First-principles data

[GGA-PBEsol] monoclinic Au₂InSn (space group Pm) (remark: without LO-TO splitting): highest Γ-point phonon frequency = 142 cm⁻¹